amorphous InGaZnO4 (cooled at 3 K/ps), O atom (neighbours Ga at 1.92 Å (which has 5 O), Zn at 1.97 Å (3 O), In at 2.30 Å (5 O), In at 2.37 Å (6 O); 3.67 Å from the defect) at an O vacancy (charge +2; the missing O was bonded to 1 In, 1 Ga and 1 Zn; nearest metals Zn at 2.3 Å, Zn at 2.8 Å, Ga at 3.0 Å, Ga at 3.0 Å and In at 3.2 Å), 1 eV broadening, energy scale calibrated to ZnO's measured peak by r²SCAN with half a core hole (remark: such values missed their lab check; a learned potential made the glass) => oxygen K-edge photoabsorption onset (defined by σ reaching 0.25 Mb) 532.00 eV, normalized first moment of the O K-edge XAS spectrum over 528–548 eV 538.40 eV, energy position of peak 1 of 3 in the O K-edge X-ray absorption near-edge structure 534.6 eV, position of the 2nd of 3 oxygen K-edge absorption peaks 537.4 eV, energy of the 3rd of 3 peaks in the O K-edge XAS spectrum 545.0 eV